First-principles data

Compound  Case  Method  Remark  Minimum distance between molybdenum atoms of the molecule and surface molybdenum atoms [Å]  Height of the precursor's Mo relative to the undisturbed layer's topmost non-H atom [Å]  Bader net charge of the adsorbate [e]
Mo(110) (clean surface)  MoO2Cl2 adsorbed on a full inhibitor layer of trimethylamine (bound by NMe3 → C3H8N* + ½ H2; 3.3 per nm²), less one molecule per cell,, 1.54 nm² cell  r2SCAN+rVV10  a better pose may have been missed  2.65  -1.2  -2.24